Calculated properties

amorphous InGaZnO4 of low density (5.53 g/cm³), O atom (neighbours Zn at 1.98 Å (which has 4 O), Zn at 2.02 Å (4 O), In at 2.17 Å (5 O), In at 2.18 Å (6 O); 2.42 Å from the defect) at interstitial H (charge 0; as H on metal; nearest metals Zn at 1.8 Å, Zn at 1.8 Å, Zn at 3.4 Å, Zn at 3.4 Å and Ga at 3.5 Å) by HSE06 on r2SCAN geometries (remark: a learned potential made the glass; this form is never the stable one in HSE06) -> Fermi contact coupling A_iso of ¹⁷O -37.7 MHz, principal ¹⁷O HFCC (smallest in magnitude) -23.9 MHz, intermediate-magnitude principal value of the ¹⁷O hyperfine tensor -24.1 MHz, principal ¹⁷O HFCC (largest in magnitude) -65.2 MHz
amorphous In-Ga-O with In:Ga = 1:1, O atom (neighbours Ga at 1.85 Å (which has 4 O), Ga at 1.86 Å (3 O), In at 2.19 Å (5 O); 2.88 Å from the defect) at an O vacancy (charge +1; the missing O was bonded to 3 Ga; nearest metals Ga at 1.8 Å, Ga at 2.0 Å, Ga at 2.5 Å, In at 3.4 Å and Ga at 3.9 Å) by LAK on r2SCAN geometries (remark: not checked against measurements; a learned potential made the glass; it may ionize in a larger cell; this form is never the stable one in HSE06) -> Fermi contact coupling A_iso of ¹⁷O -91.0 MHz, principal ¹⁷O HFCC (smallest in magnitude) -83.0 MHz, intermediate-magnitude principal value of the ¹⁷O hyperfine tensor -83.0 MHz, principal ¹⁷O HFCC (largest in magnitude) -107 MHz
a-In–Ga–Zn–O with cation ratio In:Ga:Zn = 1:1:2, O atom (neighbours Zn at 1.89 Å (which has 3 O), Zn at 1.95 Å (4 O), In at 2.14 Å (5 O); 3.33 Å from the defect) at an O vacancy (charge +1; the missing O was bonded to 1 In, 1 Ga and 2 Zn; nearest metals Zn at 1.8 Å, Zn at 2.1 Å, In at 2.1 Å, Ga at 2.4 Å and Zn at 3.5 Å) by LAK on r2SCAN geometries (remark: not checked against measurements; a learned potential made the glass; it may ionize in a larger cell; this form is never the stable one in HSE06) -> Fermi contact coupling A_iso of ¹⁷O -45.3 MHz, principal ¹⁷O HFCC (smallest in magnitude) -36.2 MHz, intermediate-magnitude principal value of the ¹⁷O hyperfine tensor -36.4 MHz, principal ¹⁷O HFCC (largest in magnitude) -63.2 MHz
a-In–Ga–Zn–O with cation ratio In:Ga:Zn = 1:3:2, O atom (neighbours Ga at 1.87 Å (which has 5 O), Zn at 1.96 Å (4 O), In at 2.11 Å (5 O); H at 2.25 Å; 2.25 Å from the defect) at interstitial H (charge 0; as H on metal; nearest metals Zn at 1.9 Å, In at 2.2 Å, Ga at 2.2 Å, Ga at 3.1 Å and Ga at 3.3 Å) by LAK on r2SCAN geometries (remark: a learned potential made the glass; the structure isn't a minimum in HSE06; this form is never the stable one in HSE06) -> Fermi contact coupling A_iso of ¹⁷O -43.0 MHz, principal ¹⁷O HFCC (smallest in magnitude) -12.0 MHz, intermediate-magnitude principal value of the ¹⁷O hyperfine tensor -13.0 MHz, principal ¹⁷O HFCC (largest in magnitude) -103 MHz
a-In–Ga–Zn–O with cation ratio In:Ga:Zn = 5:1:6, O atom (neighbours Zn at 1.95 Å (which has 4 O), Zn at 2.06 Å (4 O), In at 2.14 Å (4 O), In at 2.24 Å (6 O); 2.94 Å from the defect) at an O vacancy (charge +1; the missing O was bonded to 2 In and 1 Ga; nearest metals Ga at 1.6 Å, In at 2.0 Å, Zn at 3.2 Å, Zn at 3.3 Å and In at 3.3 Å) by LAK on r2SCAN geometries (remark: not checked against measurements; a learned potential made the glass; this form is never the stable one in HSE06) -> Fermi contact coupling A_iso of ¹⁷O -24.6 MHz, principal ¹⁷O HFCC (smallest in magnitude) -13.8 MHz, intermediate-magnitude principal value of the ¹⁷O hyperfine tensor -14.1 MHz, principal ¹⁷O HFCC (largest in magnitude) -46.0 MHz
a-In–Ga–Zn–O with cation ratio In:Ga:Zn = 3:2:1, O atom (neighbours Ga at 1.83 Å (which has 3 O), Zn at 1.98 Å (4 O), In at 2.17 Å (6 O); 3.24 Å from the defect) at an O vacancy (charge +1; the missing O was bonded to 2 In and 2 Ga; nearest metals Ga at 1.8 Å, Ga at 1.9 Å, In at 2.2 Å, In at 2.4 Å and Ga at 3.5 Å) by LAK on r2SCAN geometries (remark: not checked against measurements; a learned potential made the glass; this form is never the stable one in HSE06) -> Fermi contact coupling A_iso of ¹⁷O -35.2 MHz, principal ¹⁷O HFCC (smallest in magnitude) -22.8 MHz, intermediate-magnitude principal value of the ¹⁷O hyperfine tensor -23.3 MHz, principal ¹⁷O HFCC (largest in magnitude) -59.4 MHz
amorphous Ga-Zn-O with Ga:Zn = 1:2, O atom (neighbours Zn at 1.92 Å (which has 4 O), Zn at 1.97 Å (4 O), Zn at 1.97 Å (4 O); 2.54 Å from the defect) at interstitial H (charge 0; as H on metal; nearest metals Zn at 1.8 Å, Zn at 1.8 Å, Zn at 2.0 Å, Zn at 2.6 Å and Ga at 2.8 Å) by HSE06 on r2SCAN geometries (remark: a learned potential made the glass; the structure isn't a minimum in HSE06; this form is never the stable one in HSE06) -> Fermi contact coupling A_iso of ¹⁷O -17.8 MHz, principal ¹⁷O HFCC (smallest in magnitude) 12.1 MHz, intermediate-magnitude principal value of the ¹⁷O hyperfine tensor 12.9 MHz, principal ¹⁷O HFCC (largest in magnitude) -78.5 MHz
amorphous In-Ga oxide (In:Ga = 1:5), O atom (neighbours Ga at 1.89 Å (which has 3 O), Ga at 1.91 Å (4 O), Ga at 2.04 Å (5 O); 2.72 Å from the defect) at an O vacancy holding one H (charge 0; as H on metal; the missing O was bonded to 3 Ga; nearest metals Ga at 1.8 Å, Ga at 2.0 Å, Ga at 2.7 Å, Ga at 3.1 Å and Ga at 3.4 Å) by DFT (r2SCAN) (remark: not checked against measurements; a learned potential made the glass; this form is never the stable one in HSE06) -> Fermi contact coupling A_iso of ¹⁷O -92.0 MHz, principal ¹⁷O HFCC (smallest in magnitude) -80.0 MHz, intermediate-magnitude principal value of the ¹⁷O hyperfine tensor -81.0 MHz, principal ¹⁷O HFCC (largest in magnitude) -117 MHz